| Compound | Case | Method | Remark | Result |
|---|---|---|---|---|
| B1 MgO | (001) film at 0% biaxial strain, space group Fm-3m | HSE06 on r2SCAN+rVV10 geometries | not checked against measurements | calculated band gap 6.66 eV |
| wurtzite AlN with Sc on 27.1% of the cation sites | (0001) film at -1% biaxial strain, one quasi-random Al35Sc13N48 cell, lowest unconstrained path found for polarization reversal in 48 formula units | HSE06 on r2SCAN+rVV10 geometries | - | calculated band gap (at the transition state) 4.32 eV |
| Ti-doped t-HfO2 (P42/nmc, 12.5% Ti on cation sites) | clamped to the polar phase's (111) plane at -2% biaxial strain, in its own lowest orientation, one quasi-random Hf28Ti4O64 cell | HSE06 on r2SCAN+rVV10 geometries | not checked against measurements; the tetragonal cell is distorted, and is tetragonal only on average; the atoms moved further after the cell was relaxed, which leaves some stress | calculated band gap (counting any defect levels) 4.72 eV |
| cubic (zinc blende) Al0.67Sc0.33N with 8.33% cation substitution by Be and 8.33% anion substitution by O | stress-free, one quasi-random Al28Sc16Be4N44O4 cell | HSE06 on r2SCAN+rVV10 geometries | this method missed its lab check | calculated band gap (counting any defect levels) 3.90 eV |
| wurtzite AlN with Be on 8.33% of the cation sites and Si on 8.33% of the cation sites | stress-free, one quasi-random Al40Be4Si4N48 cell | HSE06 hybrid DFT | this method missed its lab check | calculated band gap (counting any defect levels) 5.28 eV |
| polar orthorhombic (Pca21) HfO2 with Mg on 3.12% of the cation sites and compensating vacancies on 1.56% of the O sites | clamped to the polar phase's (111) plane at -3% biaxial strain, in its own lowest orientation, one quasi-random Hf31MgO63 cell | HSE06 on r2SCAN+rVV10 geometries | not checked against measurements | calculated band gap (counting any defect levels) 5.42 eV |
| polar orthorhombic (Pca21) Hf0.5Zr0.5O2 with Ga on 12.5% of the cation sites and Nb on 12.5% of the cation sites | stress-free, one quasi-random Hf12Zr12Ga4Nb4O64 cell, uniform polarization reversal with the polar and spacer layers swapping roles | HSE06 on r2SCAN+rVV10 geometries | another path to the same state is lower | calculated band gap (at the transition state) 4.87 eV |
| gallium-doped Hf0.5Zr0.5O2, monoclinic P21/c polymorph, 12.5% cation-site substitution, 3.12% of O sites vacant as compensation | clamped to the polar phase's (001) plane at +2% biaxial strain, in its own lowest orientation, one quasi-random Hf14Zr14Ga4O62 cell | HSE06 on r2SCAN+rVV10 geometries | not checked against measurements | calculated band gap (counting any defect levels) 5.33 eV |
| the 180° domain wall on (31-40) in wurtzite BN | an IDB* with a kink every 3½ cells, whose step moves those kinks, at +2% biaxial strain across the polar axis | r2SCAN+rVV10 | not checked against measurements; small changes of the gap are unreliable | calculated band gap (of a single domain, on the supercell's k-mesh) 5.90 eV; calculated band gap (with the walls, on the supercell's k-mesh) 5.84 eV; valence band edge relative to a single domain's -0.01 eV; conduction band edge relative to a single domain's -0.07 eV |
| zincblende ZnO with 4.17% Sc and 2.08% charge-compensating vacancies on the cation sublattice | stress-free, one quasi-random Zn45Sc2O48 cell | HSE06 on r2SCAN+rVV10 geometries | this method missed its lab check | calculated band gap (counting any defect levels) 2.39 eV |
| defect-pyrochlore AgTaO3 | stress-free, space group F-43m | HSE06 on r2SCAN+rVV10 geometries | not checked against measurements; the defect-pyrochlore cell's phonons weren't tested | calculated band gap 2.00 eV |
| polar orthorhombic (Pca21) Hf0.5Zr0.5O2 with La on 6.25% of the cation sites and compensating vacancies on 1.56% of the O sites | clamped to the polar phase's (111) plane at +2% biaxial strain, in its own lowest orientation, one quasi-random Hf15Zr15La2O63 cell | HSE06 on r2SCAN+rVV10 geometries | not checked against measurements | calculated band gap (counting any defect levels) 5.03 eV |
| calcium- and niobium-codoped wurtzite GaN, with 4.17% and 2.08% of cation sites occupied, respectively | stress-free, one quasi-random Ga45Ca2NbN48 cell | HSE06 hybrid DFT | this method missed its lab check | calculated band gap (counting any defect levels) 3.08 eV |
| polar orthorhombic (Pca21) HfO2 with Sr on 3.12% of the cation sites and compensating vacancies on 1.56% of the O sites | (001) film at +2% biaxial strain, one quasi-random Hf31SrO63 cell | HSE06 on r2SCAN+rVV10 geometries | not checked against measurements | calculated band gap (counting any defect levels) 5.14 eV |
| anatase TiO2 with 1 Ti replaced by Hf in a supercell of 8 formula units | (001) film at -2% biaxial strain, space group P-4 | DD-PBE0 on r2SCAN+rVV10 geometries | not checked against measurements | calculated band gap 3.84 eV |
| zinc- and hafnium-codoped wurtzite AlN, with 8.33% and 8.33% of cation sites occupied, respectively | (0001) film at -3% biaxial strain, one quasi-random Al40Zn4Hf4N48 cell | HSE06 on r2SCAN+rVV10 geometries | this method missed its lab check | calculated band gap (counting any defect levels) 3.67 eV |